SevenNet-l3i5 (machine-learned potential) predicts that SbRhF6 (space group R-3) has a lowest Γ-point phonon frequency excluding acoustic modes (imaginary reported as negative) of 97.63 cm^-1.